Simulation summary

PBE gives Mn4FeP3 (space group P6322) a largest local moment of 1.48 μB, a saturation magnetization of 0.00 T and a modulus of the electron spin polarization P(EF) of 0.0 %.